First-principles data

With GGA-PBEsol, we obtain for CoNiSi4 (R-3m, rhombohedral) an energy of formation of -0.6 eV per atom.